Relaxed structures from a DFT study of these cases:
- tetrakis(dimethylamido)hafnium adsorbed on a full inhibitor layer of isopropanol (bound by iPrOH + OH* → C3H7O* + H2O; 5.0 per nm²) on amorphous HfO2 with 6.7 OH per nm²
- the reaction Hf(NMe2)4 → HfC8H24N4(H)* (in which the surface's O-H bond parts, with what it took from the surface in brackets; Hf(NMe2)4 = tetrakis(dimethylamido)hafnium) at a full inhibitor layer of isopropanol (bound by iPrOH + OH* → C3H7O* + H2O; 5.0 per nm²) on amorphous HfO2 with 6.7 OH per nm²
- the reaction [C3H7O]* + Hf(NMe2)4 → NMe2* + [C3H7O]Hf(NMe2)3 (Hf(NMe2)4 = tetrakis(dimethylamido)hafnium) at a full inhibitor layer of isopropanol (bound by iPrOH + OH* → C3H7O* + H2O; 5.0 per nm²) on amorphous HfO2 with 6.7 OH per nm²
- the reaction O-H* + Hf(NMe2)4 → O-Hf(NMe2)3* + HNMe2 (Hf(NMe2)4 = tetrakis(dimethylamido)hafnium) at a full inhibitor layer of isopropanol (bound by iPrOH + OH* → C3H7O* + H2O; 5.0 per nm²) on amorphous HfO2 with 6.7 OH per nm²
- tetrakis(dimethylamido)hafnium adsorbed on a full inhibitor layer of isopropanol (bound by iPrOH + OH* → C3H7O* + H2O; 5.0 per nm²), less one molecule per cell, on amorphous HfO2 with 6.7 OH per nm²
- the reaction Hf(NMe2)4 → HfC8H24N4(H)* (in which the surface's O-H bond parts, with what it took from the surface in brackets; Hf(NMe2)4 = tetrakis(dimethylamido)hafnium) at a full inhibitor layer of isopropanol (bound by iPrOH + OH* → C3H7O* + H2O; 5.0 per nm²), less one molecule per cell, on amorphous HfO2 with 6.7 OH per nm²
- the reaction O-H* + Hf(NMe2)4 → O-Hf(NMe2)3* + HNMe2 (Hf(NMe2)4 = tetrakis(dimethylamido)hafnium) at a full inhibitor layer of isopropanol (bound by iPrOH + OH* → C3H7O* + H2O; 5.0 per nm²), less one molecule per cell, on amorphous HfO2 with 6.7 OH per nm²
- the reaction [C3H7O]* + Hf(NMe2)4 → NMe2* + [C3H7O]Hf(NMe2)3 (Hf(NMe2)4 = tetrakis(dimethylamido)hafnium) at a full inhibitor layer of isopropanol (bound by iPrOH + OH* → C3H7O* + H2O; 5.0 per nm²), less one molecule per cell, on amorphous HfO2 with 6.7 OH per nm²

They can include metastable forms and reference structures, such as a clean host or a free molecule. Learned potentials proposed many of the starting structures, and made any amorphous part.

A slab (C23H68Hf29N4O63), relaxed in r2SCAN+rVV10 with the first 49 atoms held:
187
Lattice="11.0452 0 0 -0.3012 10.8186 0 0 0 35" pbc="T T F"
H 3.936 6.808 6
O 4.147 7.473 6.655
H 0.503 1.544 7.021
H 2.618 3.776 7.005
O 1.034 0.885 7.479
O 1.971 3.436 7.627
H 6.892 8.544 7.691
O 1.544 9.102 7.869
O 9.528 8.735 8.066
Hf 3.057 7.979 8.209
H 4.377 10.627 8.22
O 2.018 6.307 8.3
O 4.565 9.685 8.311
O 6.901 8.257 8.61
Hf -0.088 9.996 8.559
O 10.165 4.413 8.75
Hf 2.333 1.742 8.914
O 4.261 1.958 8.916
Hf 1.026 4.792 8.981
H 6.879 6.044 8.958
O 9.872 0.572 9.287
O 6.962 5.309 9.578
O 7.571 2.533 9.751
Hf 8.725 8.243 9.782
O 1.72 0.124 9.932
Hf 5.617 9.168 10.042
O 1.548 3.061 10.13
Hf 8.717 4.309 10.109
O 3.958 7.954 10.117
Hf 5.618 2.347 10.356
O 9.403 6.454 10.389
O 10.53 9.066 10.431
O 5.564 0.263 10.567
Hf 8.797 1.012 10.78
O 7.66 9.826 10.836
O 0.983 5.385 10.872
O 5.046 4.194 10.951
O 6.887 7.56 10.973
O 9.74 2.813 11.216
Hf 6.206 5.764 11.69
O 1.466 8.172 11.661
Hf 0.733 10.249 11.7
Hf -0.152 6.857 11.828
Hf 0.517 3.438 11.92
O 7.726 4.499 11.956
O 4.279 2.079 12.061
O 6.846 1.814 12.203
Hf 3.387 7.977 12.179
O 5.192 9.052 12.168
O 9.979 0.184 12.249
O 1.01 1.511 12.35
O 4.154 6.122 12.371
O 2.773 10.178 12.54
Hf 5.173 0.311 12.633
O 10.282 5.03 12.592
Hf 4.035 3.937 12.804
O 9.405 8.1 12.773
Hf 7.361 8.684 12.762
O 2.074 4.123 13.278
O 6.739 6.893 13.506
O 6.679 10.469 13.477
Hf 7.415 3.171 13.613
O 5.773 4.365 13.599
O 0.43 9.907 13.727
O 0.403 6.852 13.897
Hf 10.745 1.069 13.972
O -0.059 3.133 14.22
O 2.991 8.125 14.233
O 8.819 1.756 14.253
O 4.368 0.218 14.484
Hf 10.256 5.126 14.571
Hf 10.091 8.616 14.708
Hf 2.246 10.114 14.723
O 3.852 2.98 14.836
O 8.306 4.683 14.85
O 7.947 8.801 14.808
O 1.577 1.213 15.041
O 6.454 1.91 15.001
Hf 7.859 0.17 15.131
Hf 1.868 3.25 15.186
H 5.601 4.937 15.36
Hf 7.419 6.608 15.446
Hf 1.877 6.882 15.37
O 9.605 10.558 15.358
O 9.485 6.823 15.565
O 0.813 5 15.806
O 0.965 8.615 15.869
Hf 4.764 1.539 15.991
O 5.905 5.371 16.187
O 3.29 5.78 16.169
H 4.281 8.605 16.332
O 6.038 10.755 16.545
O 3.078 10.769 16.713
H 7.889 3.273 16.848
H 5.876 9.857 16.864
O 7.205 7.646 17.116
H 8.042 1.527 17.208
O 2.711 3.129 17.18
H 0.082 2.378 17.261
C 3.885 8.554 17.349
H 1.076 0.913 17.384
H 10.624 6.939 17.422
H 3.122 7.775 17.391
H 9.613 8.992 17.37
C 7.859 2.519 17.634
O 5.368 2.72 17.616
Hf 4.243 4.781 17.664
H 8.265 10.085 17.746
C 3.322 9.892 17.826
C 0.769 1.813 17.909
H 4.69 8.175 17.979
H 1.241 9.413 17.966
H 0.759 5.002 18.061
H 1.195 7.25 18.12
C 8.817 9.203 18.085
H 9.361 5.046 18.155
C 1.948 2.671 18.329
H 8.686 2.69 18.324
C 0.188 6.883 18.324
C 7.871 8.032 18.296
C 6.568 2.568 18.431
H 4.079 10.373 18.461
C 2.056 9.674 18.641
H 8.463 7.178 18.656
H 6.507 0.444 18.803
H 0.192 1.528 18.794
H 1.562 3.567 18.816
N 0.29 5.508 18.81
H 3.46 1.234 18.859
H 6.615 3.482 19.015
C 10.014 4.932 19.031
O 5.64 5.224 19.025
O 2.974 5.431 19.014
H 9.301 9.469 19.029
H 10.789 7.515 19.09
H 6.294 9.276 19.087
H 1.768 10.549 19.214
C 2.889 2.03 19.319
H 10.11 3.871 19.26
H 2.209 8.854 19.342
C 6.454 1.375 19.362
C 6.855 8.38 19.365
H 6.164 7.553 19.48
H 3.588 2.771 19.697
H 5.527 1.392 19.934
H 9.563 5.435 19.881
H 4.187 7.892 19.978
H 7.286 1.388 20.072
H 2.342 1.634 20.174
H 7.34 8.577 20.325
C 5.736 5.31 20.437
H 7.706 6.219 20.362
Hf 1.773 5.798 20.644
H 7.714 4.474 20.66
H 0.31 3.076 20.767
H 5.212 6.21 20.761
H 0.588 8.719 20.836
C 7.187 5.411 20.869
H 5.6 3.206 20.971
H 4.042 4.061 21.011
C 3.957 8.138 21.013
H 9.892 8.458 21.081
H 3.623 9.191 21.05
C 5.108 4.152 21.201
N 0.084 6.774 21.474
N 2.955 7.244 21.531
C -0.146 8.198 21.458
H 4.894 8.094 21.59
C 0.786 3.081 21.752
H 1.278 2.105 21.885
N 1.719 4.175 21.885
H 7.244 5.587 21.944
H 5.231 4.331 22.272
H 9.207 6.517 22.321
H 10.24 5.088 22.385
H -0.017 3.13 22.505
C 10.244 6.177 22.45
H -0.081 8.635 22.469
C 2.657 7.616 22.904
H 2.363 8.675 22.982
C 2.367 4.123 23.181
H 2.935 3.188 23.304
H 3.067 4.95 23.301
H 1.844 7.016 23.315
H 10.527 6.446 23.485
H 3.54 7.481 23.547
H 1.633 4.173 24

A slab (C21H61Hf29N3O63), relaxed in r2SCAN+rVV10 with the first 49 atoms held:
177
Lattice="11.0452 0 0 -0.3012 10.8186 0 0 0 35" pbc="T T F"
H 3.936 6.808 6
O 4.147 7.473 6.655
H 0.503 1.544 7.021
H 2.618 3.776 7.005
O 1.034 0.885 7.479
O 1.971 3.436 7.627
H 6.892 8.544 7.691
O 1.544 9.102 7.869
O 9.528 8.735 8.066
Hf 3.057 7.979 8.209
H 4.377 10.627 8.22
O 2.018 6.307 8.3
O 4.565 9.685 8.311
O 6.901 8.257 8.61
Hf -0.088 9.996 8.559
O 10.165 4.413 8.75
Hf 2.333 1.742 8.914
O 4.261 1.958 8.916
Hf 1.026 4.792 8.981
H 6.879 6.044 8.958
O 9.872 0.572 9.287
O 6.962 5.309 9.578
O 7.571 2.533 9.751
Hf 8.725 8.243 9.782
O 1.72 0.124 9.932
Hf 5.617 9.168 10.042
O 1.548 3.061 10.13
Hf 8.717 4.309 10.109
O 3.958 7.954 10.117
Hf 5.618 2.347 10.356
O 9.403 6.454 10.389
O 10.53 9.066 10.431
O 5.564 0.263 10.567
Hf 8.797 1.012 10.78
O 7.66 9.826 10.836
O 0.983 5.385 10.872
O 5.046 4.194 10.951
O 6.887 7.56 10.973
O 9.74 2.813 11.216
Hf 6.206 5.764 11.69
O 1.466 8.172 11.661
Hf 0.733 10.249 11.7
Hf -0.152 6.857 11.828
Hf 0.517 3.438 11.92
O 7.726 4.499 11.956
O 4.279 2.079 12.061
O 6.846 1.814 12.203
Hf 3.387 7.977 12.179
O 5.192 9.052 12.168
O 9.972 0.18 12.252
O 1.006 1.506 12.348
O 4.158 6.122 12.379
O 2.78 10.178 12.532
Hf 5.156 0.304 12.631
O 10.287 5.034 12.594
Hf 4.04 3.936 12.802
O 9.4 8.096 12.765
Hf 7.364 8.694 12.756
O 2.082 4.106 13.261
O 6.738 6.897 13.5
O 6.663 10.471 13.489
Hf 7.427 3.168 13.61
O 5.78 4.358 13.601
O 0.432 9.902 13.728
O 0.391 6.873 13.898
Hf 10.741 1.064 13.972
O -0.068 3.134 14.209
O 2.982 8.139 14.242
O 8.815 1.746 14.261
O 4.352 0.223 14.491
Hf 10.265 5.138 14.572
Hf 10.095 8.61 14.71
Hf 2.237 10.107 14.743
O 8.318 4.681 14.829
O 7.957 8.808 14.791
O 3.86 2.987 14.856
O 1.57 1.206 15.038
O 6.46 1.919 15.022
Hf 7.859 0.164 15.137
Hf 1.863 3.239 15.167
H 5.683 4.869 15.294
Hf 7.422 6.616 15.42
Hf 1.875 6.89 15.385
O 9.607 10.557 15.362
O 9.474 6.826 15.586
O 0.862 5.015 15.752
O 0.939 8.606 15.886
Hf 4.772 1.52 15.992
O 5.95 5.302 16.139
O 3.356 5.87 16.159
O 6.017 10.765 16.548
O 3.049 10.736 16.722
H 4.351 8.484 16.838
H 5.836 9.861 16.839
H 7.802 3.362 16.913
O 7.053 7.71 17.029
H -0.012 2.657 17.057
O 2.686 3.23 17.149
H 8.098 1.645 17.301
H 0.895 1.155 17.361
H 2.77 7.925 17.435
H 9.453 9.082 17.38
O 5.325 2.731 17.629
Hf 4.313 4.788 17.551
C 7.822 2.624 17.713
C 3.631 8.558 17.656
H 8.069 10.159 17.677
C 0.599 2.11 17.791
H 10.724 7.422 17.948
C 3.145 9.97 17.938
H 0.551 5.882 18.002
C 8.618 9.289 18.048
H 1.08 9.393 18.041
C 1.786 2.941 18.25
C 7.681 8.105 18.228
H 8.619 2.892 18.414
C 6.508 2.594 18.477
H 4.081 8.099 18.535
H 10.985 1.928 18.644
H 1.404 3.905 18.599
H 9.951 5.984 18.63
C -0.137 6.528 18.557
H 8.28 7.263 18.594
H 3.883 10.477 18.576
C 1.822 9.862 18.689
H 6.427 0.466 18.811
O 5.671 5.284 18.947
O 3.057 5.475 18.942
H 3.122 1.431 18.986
H 6.083 9.336 18.996
H 9.042 9.578 19.012
H 1.44 10.816 19.03
H 6.509 3.491 19.081
H 5.931 7.607 19.326
C 6.63 8.433 19.27
C 6.377 1.389 19.382
C 2.585 2.298 19.361
H 1.962 9.218 19.563
H 3.317 3.001 19.749
H 5.437 1.412 19.937
N 0.412 6.849 19.852
H 7.199 1.382 20.105
H 7.823 6.209 20.117
H 10.638 8.777 20.146
H 1.942 1.997 20.189
C 5.814 5.429 20.34
H 7.081 8.598 20.252
H 10.562 4.316 20.495
H 7.76 4.498 20.535
Hf 2.099 5.992 20.541
H 5.353 6.379 20.648
C 10.66 7.782 20.613
H 4.248 8.41 20.639
C 7.293 5.471 20.713
H 9.62 7.44 20.717
H 5.587 3.363 21.017
H 4.074 4.257 20.957
H 0.062 2.751 21.136
C 5.138 4.345 21.177
C 0 3.833 21.348
N 1.3 4.413 21.6
H 0.026 7.904 21.619
C 3.924 8.355 21.679
H 7.423 5.718 21.77
N 2.939 7.316 21.867
H 3.52 9.343 21.949
H 10.374 3.944 22.216
H 5.239 4.592 22.237
H 4.823 8.195 22.296
H 2.162 2.711 22.534
C 1.94 3.774 22.727
H 2.883 4.264 22.979
C 2.439 7.32 23.23
H 1.673 6.551 23.368
H 1.989 8.29 23.493
H 1.302 3.809 23.625
H 3.24 7.126 23.96

A slab (C23H68Hf29N4O63), relaxed in r2SCAN+rVV10 with the first 49 atoms held:
187
Lattice="11.0452 0 0 -0.3012 10.8186 0 0 0 35" pbc="T T F"
H 3.936 6.808 6
O 4.147 7.473 6.655
H 0.503 1.544 7.021
H 2.618 3.776 7.005
O 1.034 0.885 7.479
O 1.971 3.436 7.627
H 6.892 8.544 7.691
O 1.544 9.102 7.869
O 9.528 8.735 8.066
Hf 3.057 7.979 8.209
H 4.377 10.627 8.22
O 2.018 6.307 8.3
O 4.565 9.685 8.311
O 6.901 8.257 8.61
Hf -0.088 9.996 8.559
O 10.165 4.413 8.75
Hf 2.333 1.742 8.914
O 4.261 1.958 8.916
Hf 1.026 4.792 8.981
H 6.879 6.044 8.958
O 9.872 0.572 9.287
O 6.962 5.309 9.578
O 7.571 2.533 9.751
Hf 8.725 8.243 9.782
O 1.72 0.124 9.932
Hf 5.617 9.168 10.042
O 1.548 3.061 10.13
Hf 8.717 4.309 10.109
O 3.958 7.954 10.117
Hf 5.618 2.347 10.356
O 9.403 6.454 10.389
O 10.53 9.066 10.431
O 5.564 0.263 10.567
Hf 8.797 1.012 10.78
O 7.66 9.826 10.836
O 0.983 5.385 10.872
O 5.046 4.194 10.951
O 6.887 7.56 10.973
O 9.74 2.813 11.216
Hf 6.206 5.764 11.69
O 1.466 8.172 11.661
Hf 0.733 10.249 11.7
Hf -0.152 6.857 11.828
Hf 0.517 3.438 11.92
O 7.726 4.499 11.956
O 4.279 2.079 12.061
O 6.846 1.814 12.203
Hf 3.387 7.977 12.179
O 5.192 9.052 12.168
O 9.912 0.184 12.292
O 0.958 1.47 12.345
O 4.167 6.114 12.341
O 10.268 5.026 12.556
O 2.769 10.185 12.56
Hf 5.192 0.319 12.663
Hf 4.042 3.995 12.789
O 9.393 8.116 12.811
Hf 7.357 8.642 12.781
O 2.093 3.875 13.164
O 6.787 6.828 13.479
O 6.694 10.409 13.525
Hf 7.449 3.134 13.595
O 5.774 4.301 13.65
O 0.42 9.912 13.723
O 0.438 6.826 13.842
Hf 10.73 1.06 13.993
O -0.081 3.14 14.182
O 3.024 8.122 14.233
O 8.825 1.764 14.393
O 4.406 0.111 14.538
Hf 10.259 5.121 14.53
Hf 10.142 8.621 14.727
Hf 2.23 10.096 14.748
O 6.417 1.834 14.839
O 8.295 4.704 14.856
H 5.654 5.133 14.992
O 3.198 5.194 15.043
O 7.872 8.674 14.983
O 1.513 1.203 15.087
Hf 1.855 3.287 15.148
Hf 7.832 0.139 15.209
O 3.855 2.854 15.281
Hf 1.921 6.798 15.296
O 9.58 10.498 15.418
Hf 7.552 6.597 15.473
O 9.577 6.814 15.498
O 0.764 5.024 15.782
O 0.96 8.595 15.816
O 5.769 5.537 15.918
Hf 4.967 1.316 16.069
O 3.094 10.715 16.72
O 6.591 0.163 16.794
Hf 4.094 4.697 16.836
H 7.92 3.516 16.859
H 10.67 3.292 17.103
O 2.988 6.603 17.078
O 2.368 3.459 17.267
O 5.309 2.976 17.411
H 7.805 1.875 17.512
O 7.809 6.595 17.508
H 10.124 7.941 17.505
H 0.597 10.688 17.625
H 9.479 5.411 17.671
H 0.376 1.841 17.802
C 7.728 2.931 17.759
H 2.941 7.043 17.924
H 9.04 10.112 17.927
C 0.138 2.892 17.979
H 1.211 9.13 18.139
C 2.714 10.688 18.086
C 8.97 6.22 18.219
C 6.366 3.264 18.322
C 1.408 3.655 18.305
H 7.08 8.567 18.316
H 3.806 8.862 18.296
C 1.291 10.203 18.314
H 1.179 4.728 18.368
C 9.997 7.341 18.402
H 6.857 10.813 18.378
H 3.087 0.901 18.468
H 8.493 3.177 18.495
H 6.345 4.34 18.514
H -0.071 6.907 18.634
H 9.351 0.87 18.731
H 10.491 2.958 18.819
O 4.306 5.155 18.796
C 3.716 9.813 18.826
H 4.704 10.276 18.797
C 8.817 10.633 18.863
H 9.725 7.998 19.231
N 7.391 10.472 19.23
C 7.053 9.027 19.306
H 0.993 10.424 19.346
H 5.973 1.489 19.446
H 4.752 7.057 19.389
H 2.199 6.809 19.523
C 6.047 2.573 19.633
C 1.967 3.172 19.638
H 7.968 4.836 19.586
C 8.638 5.691 19.614
H 9.453 10.207 19.643
H 1.977 2.079 19.674
H 6.057 8.894 19.732
H 2.978 3.55 19.78
C 4.295 6.135 19.787
H 7.774 8.524 19.944
H 3.426 9.625 19.863
H 5.081 2.906 20.007
H 9.562 5.393 20.123
H 8.163 6.472 20.214
C 2.889 6.478 20.301
H 6.811 2.812 20.382
H 1.341 3.529 20.46
H 4.11 0.911 20.733
H 6.146 5.425 20.662
H 10.344 1.415 20.814
H 2.441 5.602 20.774
C 5.136 5.676 20.979
H 2.949 7.276 21.046
H 10.196 3.156 21.055
Hf 7.381 0.521 21.28
H 4.681 4.787 21.428
C 10.003 2.18 21.517
H 5.193 6.453 21.745
C 4.214 0.889 21.815
N 8.597 2.033 21.835
H 9.682 8.657 22.091
H 3.585 0.07 22.197
N 5.595 0.715 22.213
H 3.801 1.829 22.209
H 8.309 4.092 22.209
H 7.383 7.704 22.173
N 7.886 9.761 22.253
H 9.891 10.403 22.307
H 10.633 2.113 22.417
H 6.018 8.804 22.414
C 9.277 9.548 22.595
C 8.15 3.118 22.694
C 7.069 8.636 22.666
H 7.084 3.029 22.915
H 8.699 3.126 23.646
C 5.714 0.685 23.663
H 9.405 9.396 23.677
H 7.134 8.472 23.751
H 6.758 0.568 23.973
H 5.335 1.614 24.112
H 4.846 10.668 24.098

A slab (C23H68Hf29N4O63), relaxed in r2SCAN+rVV10 with the first 49 atoms held:
187
Lattice="11.0452 0 0 -0.3012 10.8186 0 0 0 35" pbc="T T F"
H 3.936 6.808 6
O 4.147 7.473 6.655
H 0.503 1.544 7.021
H 2.618 3.776 7.005
O 1.034 0.885 7.479
O 1.971 3.436 7.627
H 6.892 8.544 7.691
O 1.544 9.102 7.869
O 9.528 8.735 8.066
Hf 3.057 7.979 8.209
H 4.377 10.627 8.22
O 2.018 6.307 8.3
O 4.565 9.685 8.311
O 6.901 8.257 8.61
Hf -0.088 9.996 8.559
O 10.165 4.413 8.75
Hf 2.333 1.742 8.914
O 4.261 1.958 8.916
Hf 1.026 4.792 8.981
H 6.879 6.044 8.958
O 9.872 0.572 9.287
O 6.962 5.309 9.578
O 7.571 2.533 9.751
Hf 8.725 8.243 9.782
O 1.72 0.124 9.932
Hf 5.617 9.168 10.042
O 1.548 3.061 10.13
Hf 8.717 4.309 10.109
O 3.958 7.954 10.117
Hf 5.618 2.347 10.356
O 9.403 6.454 10.389
O 10.53 9.066 10.431
O 5.564 0.263 10.567
Hf 8.797 1.012 10.78
O 7.66 9.826 10.836
O 0.983 5.385 10.872
O 5.046 4.194 10.951
O 6.887 7.56 10.973
O 9.74 2.813 11.216
Hf 6.206 5.764 11.69
O 1.466 8.172 11.661
Hf 0.733 10.249 11.7
Hf -0.152 6.857 11.828
Hf 0.517 3.438 11.92
O 7.726 4.499 11.956
O 4.279 2.079 12.061
O 6.846 1.814 12.203
Hf 3.387 7.977 12.179
O 5.192 9.052 12.168
O 9.908 0.183 12.296
O 0.954 1.468 12.346
O 4.163 6.111 12.335
O 10.268 5.023 12.553
O 2.774 10.186 12.559
Hf 5.187 0.317 12.667
Hf 4.036 4.003 12.773
O 9.391 8.115 12.809
Hf 7.356 8.643 12.781
O 2.094 3.854 13.166
O 6.782 6.827 13.476
O 6.692 10.408 13.528
Hf 7.44 3.126 13.602
O 5.759 4.286 13.656
O 0.423 9.911 13.724
O 0.435 6.823 13.837
Hf 10.73 1.059 13.995
O -0.083 3.139 14.191
O 3.025 8.116 14.228
O 8.822 1.76 14.398
O 4.41 0.105 14.548
Hf 10.255 5.119 14.526
Hf 10.145 8.617 14.725
O 6.409 1.827 14.848
Hf 2.23 10.095 14.755
O 8.289 4.702 14.853
H 5.65 5.128 14.99
O 3.187 5.165 15.038
O 7.868 8.672 14.981
O 1.516 1.198 15.095
Hf 7.833 0.133 15.215
Hf 1.853 3.294 15.161
Hf 1.926 6.792 15.292
O 3.843 2.84 15.365
O 9.583 10.492 15.418
Hf 7.547 6.594 15.47
O 9.571 6.811 15.494
O 0.758 5.031 15.782
O 0.96 8.584 15.812
O 5.765 5.534 15.914
Hf 4.978 1.29 16.096
O 3.096 10.666 16.731
O 6.6 0.149 16.805
Hf 4.099 4.671 16.835
H 7.944 3.478 16.867
H 10.656 3.242 17.075
O 3.018 6.617 17.052
O 2.337 3.494 17.292
O 5.318 2.968 17.433
H 7.78 1.85 17.538
O 7.807 6.602 17.507
H 10.088 7.991 17.508
H 0.497 10.611 17.479
H 9.495 5.434 17.62
H 0.394 1.835 17.824
C 7.733 2.91 17.775
H 3.092 7.199 17.807
H 8.941 10.078 17.858
C 2.879 0.054 18.039
C 0.119 2.882 17.971
H 2.814 1.141 18.199
C 8.984 6.226 18.191
H 1.228 9.191 18.21
C 1.195 10.281 18.25
C 6.38 3.288 18.331
C 1.355 3.696 18.303
H 1.089 4.761 18.325
H 6.946 8.647 18.267
C 9.994 7.358 18.384
H 7.139 0.065 18.5
H 8.505 3.142 18.507
H 6.375 4.373 18.463
H -0.06 6.939 18.58
H 9.365 0.813 18.694
H 10.452 2.943 18.793
O 4.315 5.165 18.794
C 8.805 10.581 18.818
H 3.623 9.205 18.908
H 4.556 10.7 18.901
C 3.556 10.288 19.047
H 4.627 7.153 19.164
H 9.726 7.98 19.242
H 0.821 10.592 19.232
C 6.969 9.044 19.282
N 7.401 10.466 19.284
H 2.115 6.601 19.41
H 9.477 10.117 19.541
H 5.989 1.583 19.592
H 8.008 4.816 19.551
C 8.684 5.666 19.579
H 1.948 2.187 19.742
C 6.057 2.675 19.677
C 1.896 3.277 19.667
C 4.262 6.241 19.674
H 5.97 8.964 19.717
H 2.889 3.694 19.821
H 7.673 8.445 19.853
H 5.085 3.04 20.005
H 9.62 5.358 20.058
H 3.238 10.49 20.074
H 8.231 6.437 20.204
C 2.852 6.525 20.21
H 6.811 2.946 20.42
H 1.233 3.64 20.458
H 6.211 5.813 20.51
H 10.187 1.501 20.801
H 9.77 3.216 20.836
H 2.844 7.461 20.777
H 2.532 5.72 20.875
C 5.194 5.983 20.856
Hf 7.599 0.269 21.446
C 9.806 2.303 21.442
H 4.857 5.093 21.397
H 5.186 6.826 21.553
H 3.916 1.072 21.817
H 7.227 7.992 21.941
N 8.497 1.984 21.985
H 8.946 7.625 22.026
H 5.293 2.139 22.055
H 3.923 9.434 22.126
N 5.744 0.08 22.213
H 10.545 2.463 22.241
H 7.866 3.992 22.216
H 10.575 9.366 22.304
N 8.483 9.67 22.26
C 4.842 1.206 22.392
C 8.157 8.266 22.441
H 5.511 8.831 22.616
C 4.83 9.677 22.698
H 10.346 0.176 22.771
C 7.991 3.069 22.802
C 9.795 9.937 22.829
H 7.027 2.812 23.243
H 4.569 1.322 23.449
H 8.054 8.018 23.506
H 8.684 3.292 23.624
H 4.542 9.769 23.754
H 9.83 9.643 23.886

A slab (C15H44Hf28O63), relaxed in r2SCAN+rVV10 with the first 49 atoms held:
150
Lattice="11.0452 0 0 -0.3012 10.8186 0 0 0 30" pbc="T T F"
H 3.936 6.808 6
O 4.147 7.473 6.655
H 0.503 1.544 7.021
H 2.618 3.776 7.005
O 1.034 0.885 7.479
O 1.971 3.436 7.627
H 6.892 8.544 7.691
O 1.544 9.102 7.87
O 9.528 8.735 8.066
Hf 3.057 7.979 8.209
H 4.377 10.627 8.22
O 2.018 6.307 8.3
O 4.565 9.685 8.312
O 6.901 8.257 8.61
Hf -0.088 9.996 8.559
O 10.165 4.413 8.75
Hf 2.333 1.742 8.914
O 4.261 1.958 8.916
Hf 1.026 4.792 8.981
H 6.879 6.044 8.958
O 9.872 0.572 9.287
O 6.962 5.309 9.578
O 7.571 2.533 9.751
Hf 8.725 8.243 9.782
O 1.72 0.124 9.932
Hf 5.617 9.168 10.042
O 1.548 3.061 10.13
Hf 8.717 4.309 10.109
O 3.958 7.954 10.117
Hf 5.618 2.347 10.356
O 9.403 6.454 10.389
O 10.53 9.066 10.431
O 5.564 0.263 10.567
Hf 8.797 1.012 10.78
O 7.66 9.826 10.836
O 0.983 5.385 10.872
O 5.046 4.194 10.951
O 6.887 7.56 10.973
O 9.74 2.813 11.216
Hf 6.206 5.764 11.69
O 1.466 8.172 11.661
Hf 0.733 10.249 11.7
Hf -0.152 6.857 11.828
Hf 0.517 3.438 11.92
O 7.726 4.499 11.956
O 4.279 2.079 12.061
O 6.846 1.814 12.203
Hf 3.387 7.977 12.179
O 5.192 9.052 12.168
O 9.967 0.178 12.263
O 0.997 1.49 12.352
O 4.172 6.116 12.352
O 2.787 10.186 12.55
Hf 5.153 0.298 12.634
O 10.275 5.031 12.577
Hf 4.042 3.967 12.823
O 9.404 8.108 12.799
Hf 7.373 8.673 12.756
O 2.075 3.976 13.164
O 6.754 6.874 13.472
O 6.706 10.455 13.477
Hf 7.467 3.147 13.589
O 5.795 4.307 13.642
O 0.449 9.915 13.729
O 0.408 6.856 13.877
Hf 10.783 1.069 13.989
O -0.059 3.152 14.212
O 3.026 8.121 14.239
O 8.856 1.75 14.279
O 4.443 0.096 14.528
Hf 10.247 5.142 14.554
Hf 10.154 8.615 14.737
O 8.295 4.705 14.843
Hf 2.249 10.093 14.767
O 7.906 8.743 14.885
O 6.53 1.867 15.014
O 3.864 2.81 14.966
H 5.7 5.022 15.012
Hf 7.889 0.152 15.127
O 1.552 1.219 15.092
Hf 1.867 3.332 15.14
O 3.226 5.21 15.131
Hf 1.921 6.801 15.323
Hf 7.496 6.652 15.412
O 9.607 10.525 15.387
O 9.524 6.832 15.561
O 0.763 5.047 15.795
O 0.975 8.605 15.827
O 5.818 5.466 15.921
Hf 4.865 1.436 15.991
O 3.147 10.73 16.719
O 6.187 10.783 16.683
H 7.753 3.577 16.926
Hf 4.149 4.819 16.952
H 5.947 9.892 16.967
H 10.748 3.283 17.173
O 2.478 3.473 17.216
O 2.905 6.61 17.163
O 7.33 7.292 17.302
H 7.93 1.914 17.539
O 5.228 2.942 17.459
H 8.948 8.563 17.485
H 0.649 10.723 17.591
H 0.502 1.831 17.819
C 7.674 2.943 17.809
H 9.723 6.256 17.931
C 0.262 2.876 18.018
H 2.822 7.063 18.002
C 8.321 7.895 18.108
H 1.219 9.162 18.138
C 2.76 10.682 18.097
C 1.532 3.66 18.297
H 1.29 4.73 18.334
H 3.754 8.804 18.318
C 1.321 10.236 18.298
C 6.298 3.037 18.439
H 3.169 0.884 18.492
H 8.411 3.281 18.541
C 9.232 6.833 18.715
O 4.547 5.374 18.784
H 7.067 9.539 18.762
C 3.714 9.762 18.841
H 10.651 2.913 18.89
H 6.2 4.027 18.881
H 4.727 10.163 18.873
H 6.251 0.995 19.124
C 7.685 8.751 19.194
H 8.644 6.154 19.338
H 10.005 7.294 19.338
H 1.002 10.477 19.316
H 4.992 7.27 19.382
C 6.092 1.999 19.523
C 2.145 3.226 19.617
H 2.203 2.138 19.679
H 3.144 3.644 19.739
C 4.659 6.319 19.819
H 7.062 8.135 19.844
H 8.456 9.228 19.804
H 5.085 2.064 19.941
H 2.531 6.868 19.861
H 3.385 9.592 19.869
H 6.812 2.154 20.33
H 6.676 5.729 20.314
H 1.519 3.575 20.442
C 3.326 6.533 20.532
C 5.714 5.852 20.812
H 2.993 5.603 20.997
H 5.419 4.891 21.243
H 3.434 7.288 21.313
H 5.835 6.574 21.623
